Simulation summary

formula  symmetry  functional  result
triclinic ZnScAlSSe3  P1  GGA-PBEsol  shear modulus (VRH average) 12.25 GPa; Young's modulus E in the Hill approximation 32.76 GPa; ν (Hill average) 0.337; v_L (polycrystal) 3.578 km s⁻¹; isotropic aggregate V_S 1.775 km s⁻¹
tetragonal NbRh4Al5  P4/mmm  MACE-MPA-0 (machine-learned potential)  shear modulus (VRH average) 91.58 GPa; Young's modulus E in the Hill approximation 236.5 GPa; single-crystal elastic constant C11 293.6 GPa; single-crystal elastic constant C12 132.8 GPa; single-crystal elastic constant C13 145.8 GPa; single-crystal elastic constant C33 262.9 GPa
rhombohedral ordered ScSe0.5S0.5  R3m  PET-OMat-S (machine-learned potential)  shear modulus (VRH average) 53.65 GPa; Young's modulus E in the Hill approximation 133.9 GPa; single-crystal elastic constant C11 146.6 GPa; single-crystal elastic constant C12 48.01 GPa; single-crystal elastic constant C13 60.25 GPa; single-crystal elastic constant C33 169.7 GPa
InB2P2Sb  P3m1  HISS  shear modulus (VRH average) 74.55 GPa; Young's modulus E in the Hill approximation 181.0 GPa; single-crystal elastic constant C11 196.6 GPa; single-crystal elastic constant C12 51.03 GPa; single-crystal elastic constant C13 46.94 GPa; single-crystal elastic constant C33 275.9 GPa
orthorhombic Hf2Ti2CN2  Imm2  MACE-MPA-0 (machine-learned potential)  shear modulus (VRH average) 137.7 GPa; Young's modulus E in the Hill approximation 345.4 GPa; ν (Hill average) 0.254; v_L (polycrystal) 6.655 km s⁻¹; isotropic aggregate V_S 3.819 km s⁻¹; θ_D from the mean sound velocity 545.9 K
hexagonal TaRu3Co2  P-6m2  SevenNet-0 (machine-learned potential)  shear modulus (VRH average) 32.38 GPa; Young's modulus E in the Hill approximation 92.15 GPa; single-crystal elastic constant C11 231.1 GPa; single-crystal elastic constant C12 198.1 GPa; single-crystal elastic constant C13 152.5 GPa; single-crystal elastic constant C33 325.3 GPa
tetragonal BeCu2Cl4  I-42m  GFN1-xTB (tight binding)  shear modulus (VRH average) 10.05 GPa; Young's modulus E in the Hill approximation 27.44 GPa; single-crystal elastic constant C11 40.92 GPa; single-crystal elastic constant C12 27.20 GPa; single-crystal elastic constant C13 31.76 GPa; single-crystal elastic constant C33 46.42 GPa
tetragonal WRuCu2  I4/mmm  MACE-MPA-0 (machine-learned potential)  shear modulus (VRH average) 75.01 GPa; Young's modulus E in the Hill approximation 203.6 GPa; single-crystal elastic constant C11 334.3 GPa; single-crystal elastic constant C12 286.3 GPa; single-crystal elastic constant C13 171.3 GPa; single-crystal elastic constant C33 273.7 GPa